Computed values

| Compound | System | Functional | Result |
|---|---|---|---|
| an isolated pair of neutral Mo and Re atoms | lowest electronic state found, spin-unrestricted | scalar-relativistic r2SCAN | mean-square total spin ⟨S²⟩ at a distance of 0.35 Å 0.75; mean-square total spin ⟨S²⟩ at a distance of 0.4 Å 1.37; mean-square total spin ⟨S²⟩ at a distance of 0.45 Å 3.76; mean-square total spin ⟨S²⟩ at a distance of 0.5 Å 3.75; mean-square total spin ⟨S²⟩ at a distance of 0.6 Å 3.75; mean-square total spin ⟨S²⟩ at a distance of 0.7 Å 3.75 |
| free pair of neutral strontium and lutetium atoms | lowest electronic state found, spin-unrestricted | scalar-relativistic r2SCAN | mean-square total spin ⟨S²⟩ at a distance of 1.4 Å 3.76; mean-square total spin ⟨S²⟩ at a distance of 1.5 Å 3.77; mean-square total spin ⟨S²⟩ at a distance of 1.6 Å 3.77; mean-square total spin ⟨S²⟩ at a distance of 1.8 Å 3.77; mean-square total spin ⟨S²⟩ at a distance of 2 Å 3.78; mean-square total spin ⟨S²⟩ at a distance of 2.2 Å 3.82 |
| free pair of neutral hydrogen and helium atoms | lowest electronic state found, spin-unrestricted | scalar-relativistic r2SCAN | mean-square total spin ⟨S²⟩ at a distance of 2 Å 0.75; mean-square total spin ⟨S²⟩ at a distance of 2.2 Å 0.75 |
| free pair of neutral krypton and lutetium atoms | lowest electronic state found, spin-unrestricted | scalar-relativistic r2SCAN | mean-square total spin ⟨S²⟩ at a distance of 1.4 Å 0.76; mean-square total spin ⟨S²⟩ at a distance of 1.5 Å 0.76; mean-square total spin ⟨S²⟩ at a distance of 1.6 Å 0.76; mean-square total spin ⟨S²⟩ at a distance of 1.8 Å 0.78; mean-square total spin ⟨S²⟩ at a distance of 2 Å 0.81; mean-square total spin ⟨S²⟩ at a distance of 2.2 Å 0.84 |
| an isolated pair of neutral He and Cd atoms | lowest electronic state found, spin-unrestricted | scalar-relativistic r2SCAN | mean-square total spin ⟨S²⟩ at a distance of 0.3 Å 2.00; mean-square total spin ⟨S²⟩ at a distance of 0.35 Å 0.00; mean-square total spin ⟨S²⟩ at a distance of 0.4 Å 0.00; mean-square total spin ⟨S²⟩ at a distance of 0.45 Å 0.00; mean-square total spin ⟨S²⟩ at a distance of 0.5 Å 0.00; mean-square total spin ⟨S²⟩ at a distance of 0.6 Å 0.00 |
| free pair of neutral nitrogen and gallium atoms | lowest electronic state found, spin-unrestricted | scalar-relativistic r2SCAN | mean-square total spin ⟨S²⟩ at a distance of 0.125 Å 0.00; mean-square total spin ⟨S²⟩ at a distance of 0.15 Å 0.00; mean-square total spin ⟨S²⟩ at a distance of 0.2 Å 0.00; mean-square total spin ⟨S²⟩ at a distance of 0.25 Å 0.00; mean-square total spin ⟨S²⟩ at a distance of 0.3 Å 0.00; mean-square total spin ⟨S²⟩ at a distance of 0.35 Å 0.00 |
| free pair of neutral oxygen and fluorine atoms | lowest electronic state found, spin-unrestricted | scalar-relativistic r2SCAN | mean-square total spin ⟨S²⟩ at a distance of 0.8 Å 0.75; mean-square total spin ⟨S²⟩ at a distance of 0.9 Å 0.75; mean-square total spin ⟨S²⟩ at a distance of 1 Å 0.75; mean-square total spin ⟨S²⟩ at a distance of 1.1 Å 0.75; mean-square total spin ⟨S²⟩ at a distance of 1.2 Å 0.75 |
| free pair of neutral indium and tantalum atoms | lowest electronic state found, spin-unrestricted | scalar-relativistic r2SCAN | mean-square total spin ⟨S²⟩ at a distance of 0.9 Å 2.02; mean-square total spin ⟨S²⟩ at a distance of 1 Å 6.01; mean-square total spin ⟨S²⟩ at a distance of 1.1 Å 6.01; mean-square total spin ⟨S²⟩ at a distance of 1.2 Å 6.02; mean-square total spin ⟨S²⟩ at a distance of 1.3 Å 6.03; mean-square total spin ⟨S²⟩ at a distance of 1.4 Å 6.05 |
| an isolated pair of neutral Al and Ti atoms | lowest electronic state found, spin-unrestricted | scalar-relativistic r2SCAN | mean-square total spin ⟨S²⟩ at a distance of 1 Å 8.86; mean-square total spin ⟨S²⟩ at a distance of 1.1 Å 1.02; mean-square total spin ⟨S²⟩ at a distance of 1.2 Å 0.82; mean-square total spin ⟨S²⟩ at a distance of 1.3 Å 0.80; mean-square total spin ⟨S²⟩ at a distance of 1.4 Å 0.80; mean-square total spin ⟨S²⟩ at a distance of 1.5 Å 0.77 |
| free pair of neutral germanium and rubidium atoms | lowest electronic state found, spin-unrestricted | scalar-relativistic r2SCAN | mean-square total spin ⟨S²⟩ at a distance of 1.3 Å 0.76; mean-square total spin ⟨S²⟩ at a distance of 1.4 Å 0.76; mean-square total spin ⟨S²⟩ at a distance of 1.5 Å 0.76; mean-square total spin ⟨S²⟩ at a distance of 1.6 Å 0.76; mean-square total spin ⟨S²⟩ at a distance of 1.8 Å 0.76; mean-square total spin ⟨S²⟩ at a distance of 2 Å 0.76 |
| free pair of neutral ruthenium and xenon atoms | lowest electronic state found, spin-unrestricted | scalar-relativistic r2SCAN | mean-square total spin ⟨S²⟩ at a distance of 0.8 Å 0.00; mean-square total spin ⟨S²⟩ at a distance of 0.9 Å 0.00; mean-square total spin ⟨S²⟩ at a distance of 1 Å 0.00; mean-square total spin ⟨S²⟩ at a distance of 1.1 Å 0.00; mean-square total spin ⟨S²⟩ at a distance of 1.2 Å 0.00; mean-square total spin ⟨S²⟩ at a distance of 1.3 Å 2.01 |
| an isolated pair of neutral Y and W atoms | lowest electronic state found, spin-unrestricted | scalar-relativistic r2SCAN | mean-square total spin ⟨S²⟩ at a distance of 1.4 Å 0.75; mean-square total spin ⟨S²⟩ at a distance of 1.5 Å 0.75; mean-square total spin ⟨S²⟩ at a distance of 1.6 Å 0.76; mean-square total spin ⟨S²⟩ at a distance of 1.8 Å 1.77; mean-square total spin ⟨S²⟩ at a distance of 2 Å 3.89; mean-square total spin ⟨S²⟩ at a distance of 2.2 Å 4.07 |
| free pair of neutral chromium atoms | lowest electronic state found, spin-unrestricted | scalar-relativistic r2SCAN | mean-square total spin ⟨S²⟩ at a distance of 0.5 Å 0.00; mean-square total spin ⟨S²⟩ at a distance of 0.6 Å 0.00; mean-square total spin ⟨S²⟩ at a distance of 0.7 Å 0.00; mean-square total spin ⟨S²⟩ at a distance of 0.8 Å 0.00; mean-square total spin ⟨S²⟩ at a distance of 0.9 Å 0.00; mean-square total spin ⟨S²⟩ at a distance of 1 Å 0.00 |
| free pair of neutral arsenic and barium atoms | lowest electronic state found, spin-unrestricted | scalar-relativistic r2SCAN | mean-square total spin ⟨S²⟩ at a distance of 0.7 Å 8.76; mean-square total spin ⟨S²⟩ at a distance of 0.8 Å 0.75; mean-square total spin ⟨S²⟩ at a distance of 0.9 Å 0.75; mean-square total spin ⟨S²⟩ at a distance of 1 Å 0.75; mean-square total spin ⟨S²⟩ at a distance of 1.1 Å 0.75; mean-square total spin ⟨S²⟩ at a distance of 1.2 Å 0.75 |
| free pair of neutral strontium and gold atoms | lowest electronic state found, spin-unrestricted | scalar-relativistic r2SCAN | mean-square total spin ⟨S²⟩ at a distance of 0.8 Å 0.77; mean-square total spin ⟨S²⟩ at a distance of 0.9 Å 0.76; mean-square total spin ⟨S²⟩ at a distance of 1 Å 0.76; mean-square total spin ⟨S²⟩ at a distance of 1.1 Å 0.76; mean-square total spin ⟨S²⟩ at a distance of 1.2 Å 0.76; mean-square total spin ⟨S²⟩ at a distance of 1.3 Å 0.76 |
| free pair of neutral manganese and cobalt atoms | lowest electronic state found, spin-unrestricted | scalar-relativistic r2SCAN | mean-square total spin ⟨S²⟩ at a distance of 0.25 Å 6.00; mean-square total spin ⟨S²⟩ at a distance of 0.3 Å 2.01; mean-square total spin ⟨S²⟩ at a distance of 0.35 Å 2.02; mean-square total spin ⟨S²⟩ at a distance of 0.4 Å 2.01; mean-square total spin ⟨S²⟩ at a distance of 0.45 Å 0.00; mean-square total spin ⟨S²⟩ at a distance of 0.5 Å 0.00 |
| an isolated pair of neutral Ba atoms | lowest electronic state found, spin-unrestricted | scalar-relativistic r2SCAN | mean-square total spin ⟨S²⟩ at a distance of 0.8 Å 6.04; mean-square total spin ⟨S²⟩ at a distance of 0.9 Å 2.01; mean-square total spin ⟨S²⟩ at a distance of 1 Å 2.01; mean-square total spin ⟨S²⟩ at a distance of 1.1 Å 2.01; mean-square total spin ⟨S²⟩ at a distance of 1.2 Å 2.00; mean-square total spin ⟨S²⟩ at a distance of 1.3 Å 6.01 |
| free pair of neutral lutetium and tungsten atoms | lowest electronic state found, spin-unrestricted | scalar-relativistic r2SCAN | mean-square total spin ⟨S²⟩ at a distance of 0.4 Å 0.76; mean-square total spin ⟨S²⟩ at a distance of 0.45 Å 8.76; mean-square total spin ⟨S²⟩ at a distance of 0.5 Å 0.75; mean-square total spin ⟨S²⟩ at a distance of 0.6 Å 0.76; mean-square total spin ⟨S²⟩ at a distance of 0.7 Å 0.75; mean-square total spin ⟨S²⟩ at a distance of 0.8 Å 0.75 |
| free pair of neutral germanium and ruthenium atoms | lowest electronic state found, spin-unrestricted | scalar-relativistic r2SCAN | mean-square total spin ⟨S²⟩ at a distance of 1.3 Å 0.00; mean-square total spin ⟨S²⟩ at a distance of 1.4 Å 0.00; mean-square total spin ⟨S²⟩ at a distance of 1.5 Å 2.01; mean-square total spin ⟨S²⟩ at a distance of 1.6 Å 2.02; mean-square total spin ⟨S²⟩ at a distance of 1.8 Å 2.03; mean-square total spin ⟨S²⟩ at a distance of 2 Å 2.07 |
| an isolated pair of neutral Mn and Sb atoms | lowest electronic state found, spin-unrestricted | scalar-relativistic r2SCAN | mean-square total spin ⟨S²⟩ at a distance of 1.3 Å 12.01; mean-square total spin ⟨S²⟩ at a distance of 1.4 Å 12.01; mean-square total spin ⟨S²⟩ at a distance of 1.5 Å 12.01; mean-square total spin ⟨S²⟩ at a distance of 1.6 Å 12.01; mean-square total spin ⟨S²⟩ at a distance of 1.8 Å 6.36; mean-square total spin ⟨S²⟩ at a distance of 2 Å 6.61 |
| free pair of neutral hydrogen and strontium atoms | lowest electronic state found, spin-unrestricted | scalar-relativistic r2SCAN | mean-square total spin ⟨S²⟩ at a distance of 0.6 Å 0.76; mean-square total spin ⟨S²⟩ at a distance of 0.7 Å 0.76; mean-square total spin ⟨S²⟩ at a distance of 0.8 Å 0.76; mean-square total spin ⟨S²⟩ at a distance of 0.9 Å 0.76; mean-square total spin ⟨S²⟩ at a distance of 1 Å 0.75; mean-square total spin ⟨S²⟩ at a distance of 1.1 Å 0.75 |
| free pair of neutral gallium and germanium atoms | lowest electronic state found, spin-unrestricted | scalar-relativistic r2SCAN | mean-square total spin ⟨S²⟩ at a distance of 0.6 Å 0.75; mean-square total spin ⟨S²⟩ at a distance of 0.7 Å 0.75; mean-square total spin ⟨S²⟩ at a distance of 0.8 Å 0.76; mean-square total spin ⟨S²⟩ at a distance of 0.9 Å 0.76; mean-square total spin ⟨S²⟩ at a distance of 1 Å 0.76; mean-square total spin ⟨S²⟩ at a distance of 1.1 Å 0.76 |
| free pair of neutral hydrogen and niobium atoms | lowest electronic state found, spin-unrestricted | scalar-relativistic r2SCAN | mean-square total spin ⟨S²⟩ at a distance of 0.05 Å 12; mean-square total spin ⟨S²⟩ at a distance of 0.07 Å 12; mean-square total spin ⟨S²⟩ at a distance of 0.1 Å 12; mean-square total spin ⟨S²⟩ at a distance of 0.125 Å 12; mean-square total spin ⟨S²⟩ at a distance of 0.15 Å 12; mean-square total spin ⟨S²⟩ at a distance of 0.2 Å 12 |
| free pair of neutral germanium and palladium atoms | lowest electronic state found, spin-unrestricted | scalar-relativistic r2SCAN | mean-square total spin ⟨S²⟩ at a distance of 0.7 Å 2.01; mean-square total spin ⟨S²⟩ at a distance of 0.8 Å 2.01; mean-square total spin ⟨S²⟩ at a distance of 0.9 Å 2.02; mean-square total spin ⟨S²⟩ at a distance of 1 Å 2.09; mean-square total spin ⟨S²⟩ at a distance of 1.1 Å 2.01; mean-square total spin ⟨S²⟩ at a distance of 1.2 Å 2.01 |
| free pair of neutral bromine and silver atoms | lowest electronic state found, spin-unrestricted | scalar-relativistic r2SCAN | mean-square total spin ⟨S²⟩ at a distance of 1.3 Å 0.00; mean-square total spin ⟨S²⟩ at a distance of 1.4 Å 0.00; mean-square total spin ⟨S²⟩ at a distance of 1.5 Å 0.00; mean-square total spin ⟨S²⟩ at a distance of 1.6 Å 0.00; mean-square total spin ⟨S²⟩ at a distance of 1.8 Å 0.00; mean-square total spin ⟨S²⟩ at a distance of 2 Å 0.00 |
| an isolated pair of neutral Mg and La atoms | lowest electronic state found, spin-unrestricted | scalar-relativistic r2SCAN | mean-square total spin ⟨S²⟩ at a distance of 0.25 Å 3.75; mean-square total spin ⟨S²⟩ at a distance of 0.3 Å 3.76; mean-square total spin ⟨S²⟩ at a distance of 0.35 Å 3.76; mean-square total spin ⟨S²⟩ at a distance of 0.4 Å 3.76; mean-square total spin ⟨S²⟩ at a distance of 0.45 Å 0.77; mean-square total spin ⟨S²⟩ at a distance of 0.5 Å 0.77 |
| free pair of neutral carbon and niobium atoms | lowest electronic state found, spin-unrestricted | scalar-relativistic r2SCAN | mean-square total spin ⟨S²⟩ at a distance of 0.125 Å 0.75; mean-square total spin ⟨S²⟩ at a distance of 0.15 Å 0.75; mean-square total spin ⟨S²⟩ at a distance of 0.2 Å 0.75; mean-square total spin ⟨S²⟩ at a distance of 0.25 Å 0.75; mean-square total spin ⟨S²⟩ at a distance of 0.3 Å 3.76; mean-square total spin ⟨S²⟩ at a distance of 0.35 Å 3.76 |
| free pair of neutral carbon and barium atoms | lowest electronic state found, spin-unrestricted | scalar-relativistic r2SCAN | mean-square total spin ⟨S²⟩ at a distance of 0.45 Å 0.00; mean-square total spin ⟨S²⟩ at a distance of 0.5 Å 0.06; mean-square total spin ⟨S²⟩ at a distance of 0.6 Å 2.00; mean-square total spin ⟨S²⟩ at a distance of 0.7 Å 0.00; mean-square total spin ⟨S²⟩ at a distance of 0.8 Å 0.00; mean-square total spin ⟨S²⟩ at a distance of 0.9 Å 0.00 |
| free pair of neutral molybdenum and lanthanum atoms | lowest electronic state found, spin-unrestricted | scalar-relativistic r2SCAN | mean-square total spin ⟨S²⟩ at a distance of 0.8 Å 0.76; mean-square total spin ⟨S²⟩ at a distance of 0.9 Å 0.75; mean-square total spin ⟨S²⟩ at a distance of 1 Å 0.76; mean-square total spin ⟨S²⟩ at a distance of 1.1 Å 0.75; mean-square total spin ⟨S²⟩ at a distance of 1.2 Å 0.76; mean-square total spin ⟨S²⟩ at a distance of 1.3 Å 0.75 |
| free pair of neutral carbon and fluorine atoms | lowest electronic state found, spin-unrestricted | scalar-relativistic r2SCAN | mean-square total spin ⟨S²⟩ at a distance of 0.6 Å 0.75; mean-square total spin ⟨S²⟩ at a distance of 0.7 Å 0.75; mean-square total spin ⟨S²⟩ at a distance of 0.8 Å 0.75; mean-square total spin ⟨S²⟩ at a distance of 0.9 Å 0.75; mean-square total spin ⟨S²⟩ at a distance of 1 Å 0.75; mean-square total spin ⟨S²⟩ at a distance of 1.1 Å 0.76 |
| an isolated pair of neutral He and V atoms | lowest electronic state found, spin-unrestricted | scalar-relativistic r2SCAN | mean-square total spin ⟨S²⟩ at a distance of 1.2 Å 8.75; mean-square total spin ⟨S²⟩ at a distance of 1.3 Å 8.75; mean-square total spin ⟨S²⟩ at a distance of 1.4 Å 8.75; mean-square total spin ⟨S²⟩ at a distance of 1.5 Å 8.75; mean-square total spin ⟨S²⟩ at a distance of 1.6 Å 8.75; mean-square total spin ⟨S²⟩ at a distance of 1.8 Å 8.75 |
| an isolated pair of neutral Rb and Ag atoms | lowest electronic state found, spin-unrestricted | scalar-relativistic r2SCAN | mean-square total spin ⟨S²⟩ at a distance of 0.3 Å 2.00; mean-square total spin ⟨S²⟩ at a distance of 0.35 Å 0.28; mean-square total spin ⟨S²⟩ at a distance of 0.4 Å 2.00; mean-square total spin ⟨S²⟩ at a distance of 0.45 Å 6.00; mean-square total spin ⟨S²⟩ at a distance of 0.5 Å 2.02; mean-square total spin ⟨S²⟩ at a distance of 0.6 Å 2.01 |